Calculations on orthorhombic CaHfO3 (space group Pnma, #62) with r²SCAN (remark: no self-trapped carrier was found) yield an electron self-trapping energy of 0.00 eV. With r²SCAN, we obtain for LiNbO2 (space group P6_3/mmc, #194) (remark: no self-trapped carrier was found) an electron self-trapping energy of 0.00 eV and a self-trapping energy of an electron on a metal or metalloid of 0.00 eV.